Within harmonic transition-state theory on rev-vdW-DF2, HCOOH(ads) → HCOO(ads) + H(ads) on Mo(110) at a CH₂CHCHCH₂ precoverage of 1.8 nm⁻² (supercell area of 1.12 nm²) (remark: this method missed its lab check on clean surfaces' barriers; the layer has a lower arrangement that the search missed; any barrier to entering the layer is left out) is found to have a log10 of the reaction probability per collision from the gas (300 °C, if the layer doesn't block it) of 0.0.
Within harmonic transition-state theory on rev-vdW-DF2, HI* → H* + I* on F-precovered Ir(111) (13.6 F/nm²) (supercell area of 1.03 nm²) (remark: this method missed its lab check on clean surfaces' barriers; any barrier to entering the layer is left out) is found to have a log10 of the reaction probability per collision from the gas (300 °C, if the layer doesn't block it) of 0.0.
Ru(C₆H₆)(chd)* → Ru(cyclo[CCHCHCHCHCH])(chd)* + H* on Ru(0001) with 7.5 CO/nm² preadsorbed (1.59 nm² cell, chd: 1,3-cyclohexadiene) was studied in harmonic transition-state theory on rev-vdW-DF2 (remark: this method missed its lab check on clean surfaces' barriers; any barrier to entering the layer is left out), where its log10 of the reaction probability per collision from the gas (300 °C, if the layer doesn't block it) equals 0.0.
the surface reaction SiH₃N(CH₃)₂* → SiH₂N(CH₃)₂* + H* over NiSi(111) (Ni/Si termination) at a Me-amd coverage of 1.9 per nm² (1.54 nm² cell, Me-amd: N,N'-dimethylacetamidinate) was studied in harmonic transition-state theory on optB88-vdW//rev-vdW-DF2 (remark: the same calculation in rev-vdW-DF2 missed its lab check on clean surfaces' barriers; the layer rearranges into a higher form than its reference, and a lower one may exist; the search may have missed a lower arrangement of the layer; may be too fast, as any rise to the separated fragments isn't counted), where its log10 of the reaction probability per collision from the gas (300 °C, if the layer doesn't block it) equals -1.1.
the reaction AlH3(N(CH3)3)* → AlH3* + N(CH3)3* on Al-terminated Al3Ti(110) precovered with 6.4 I per nm² (1.4 nm² cell) was studied in harmonic transition-state theory on optB88-vdW//rev-vdW-DF2 (remark: the same calculation in rev-vdW-DF2 missed its lab check on clean surfaces' barriers; the layer has a lower arrangement that the search missed; any barrier to entering the layer is left out; only an estimate, as no saddle converged; may be too fast, as any rise to the separated fragments isn't counted), where its log10 of the reaction probability per collision from the gas (300 °C, if the layer doesn't block it) equals -1.7.
Within harmonic transition-state theory on optB88-vdW//rev-vdW-DF2, the elementary step CuI* → Cu* + I* on the Al-terminated θ-CuAl₂(001) surface pre-covered with 6.2 C₂H₅ per nm² (supercell area of 1.46 nm²) (remark: the same calculation in rev-vdW-DF2 missed its lab check on clean surfaces' barriers; the layer has a lower arrangement that the search missed; the barrier may be too high, as the path starts above the reactants' lowest state; the saddle has no imaginary mode on a rigid slab; the surface itself rearranges) is found to have a log10 of the reaction probability per collision from the gas (300 °C, if the layer doesn't block it) of 0.0.
the step Rh(acac)(CO)₂* → Rh(CO)₂* + acac* on an Rh(111) slab carrying 7.6 preadsorbed CO per nm² (1.57 nm² cell, acac: acetylacetonate) was studied in harmonic transition-state theory on RPBE//rev-vdW-DF2 (remark: the barrier may be far too high, as the path may not begin at the reactant's lowest pose; the barrier may be far too high, as the top wasn't joined to the reactant; no saddle, as the path falls straight to the products; may be too fast, as any rise to the separated fragments isn't counted), where its log10 of the reaction probability per collision from the gas (300 °C, if the layer doesn't block it) equals -33.1.
the reaction Co(acac)2* → Co(acac)* + acac* on Co/Si-terminated CoSi(100) precovered with 14.1 Si per nm² (1.56 nm² cell, acac: acetylacetonate) was studied in harmonic transition-state theory on rev-vdW-DF2 (remark: this method missed its lab check on clean surfaces' barriers; the surface itself rearranges; DFT didn't follow the whole path; may be too fast, as any rise to the separated fragments isn't counted), where its log10 of the reaction probability per collision from the gas (300 °C) equals 0.0.
the reaction SiH3Cl* → SiH3* + Cl* on Si-terminated NbSi2(10-12) precovered with 7.8 CH3O per nm² (1.53 nm² cell) was studied in harmonic transition-state theory on optB88-vdW//rev-vdW-DF2 (remark: the same calculation in rev-vdW-DF2 missed its lab check on clean surfaces' barriers; the saddle has no imaginary mode on a rigid slab; the surface itself rearranges; the layer rearranges into a higher form than its reference, and a lower one may exist; the barrier may be too low, as DFT didn't follow the whole path), where its log10 of the reaction probability per collision from the gas (300 °C, if the layer doesn't block it) equals -19.7.
Within harmonic transition-state theory on optB88-vdW//rev-vdW-DF2, Al(CH₃)₃* → Al(CH₃)₂* + CH₃* on Al-terminated Al₃Ta(110) with 8.6 CH₃O nm⁻² preadsorbed (supercell area of 1.4 nm²) (remark: the same calculation in rev-vdW-DF2 missed its lab check on clean surfaces' barriers; the layer has a lower arrangement that the search missed; the saddle has no imaginary mode on a rigid slab; the surface itself rearranges; the layer rearranges into a higher form than its reference, and a lower one may exist; getting through the layer probably has a higher barrier) is found to have a log10 of the reaction probability per collision from the gas (300 °C, if the layer doesn't block it) of -21.2.
Within harmonic transition-state theory on r²SCAN+rVV10//rev-vdW-DF2, the reaction SiH2I2* → SiH2I* + I* on Si-terminated TaSi2(10-12) precovered with 7.9 Br per nm² (1.53 nm² cell) (remark: the same calculation in rev-vdW-DF2 missed its lab check on clean surfaces' barriers; the layer has a lower arrangement that the search missed; the surface itself rearranges; the layer rearranges into a higher form than its reference, and a lower one may exist; may include a further rebuilding of the surface; only an estimate, as no saddle converged) is found to have a log10 of the reaction probability per collision from the gas (300 °C, if the layer doesn't block it) of -25.5.